Calculated properties

[r²SCAN+rVV10] Mo(110) on La2O3(0001) (A-type sesquioxide structure): interfacial distance = 1.52 Å
[r²SCAN+rVV10] interface between RuAl(110) and LaOCl(001): interfacial distance = 2.51 Å
[r²SCAN+rVV10] interface between Pb(001) and anatase-type TiO₂(001): interfacial distance = 1.63 Å
[r²SCAN+rVV10] interface between Al₃Sc(111) and LiYF₄(112): interfacial distance = 1.96 Å
[r²SCAN+rVV10] Ta(110) on Sr-ended SrHfO3(010) (orthorhombic perovskite structure): interfacial distance = 2.46 Å
[r²SCAN+rVV10] interface between Ir(001) and tetragonal zirconia-type HfO₂(101): interfacial distance = 1.38 Å
[r²SCAN+rVV10] Pb(111) on ZrO2(001) (tetragonal zirconia structure): interfacial distance = 2.92 Å
[r²SCAN+rVV10] interface between Cr(110) and ZnTiO₃(0001): interfacial distance = 1.85 Å
[r²SCAN+rVV10] interface between Ru(0001) and Hf-terminated SrHfO₃(101): interfacial distance = 2.13 Å
[r²SCAN+rVV10] interface between Pt(001) and NaF(110): interfacial distance = 2.42 Å
[r²SCAN+rVV10] interface between Os(0001) and LiTaO₃(101̄0): interfacial distance = 2.13 Å
[r²SCAN+rVV10] interface between Pd(111) and NaCl(001): interfacial distance = 2.75 Å
[r²SCAN+rVV10] Ni(001) on LaScO3(100) (orthorhombic perovskite structure): interfacial distance = 1.55 Å
[r²SCAN+rVV10] interface between Ba(110) and CaO(001): interfacial distance = 3.03 Å
[r²SCAN+rVV10] Rh(111) on CaF2(110) (fluorite structure): interfacial distance = 2.48 Å
[r²SCAN+rVV10] interface between Pt₃Sn(111) and LaOBr(001): interfacial distance = 3.12 Å